FeCl2·2H2O (#71) / r2SCAN+U+rVV10 / ΔHf: -1.14 eV per atom; vs experiment: FeCl2(H2O)2 (C2/m): formation enthalpy = -955 kJ/mol (298 K)